Simulation summary

compound & symmetry & system & theory & result \\
\hline
YBiAl2O6 & P-3m1 & - & mBJ & hole conductivity effective mass (directional harmonic mean) 1.918 m₀ \\
Li2LaCd & Fm-3m & on the lattice of Li2LaIn & MACE-MPA-0 (machine-learned potential) & longitudinal sound speed in the polycrystalline material 3.121 km/s; v$_t$ (polycrystal) 1.552 km/s; Debye temperature from elastic constants 184.6 K \\